[PET-OMAD-S (machine-learned potential)] C3 Hf1 Ta1 W1 in No. 44 (remark: without LO-TO splitting): top zone-centre optical mode = 671 1/cm
[GGA-PBEsol] Ag1 F6 Fr2 Ga1 in No. 225, (111)-plane biaxial strain: +1.5%, cell clamped out of plane (remark: without LO-TO splitting): top zone-centre optical mode = 471 1/cm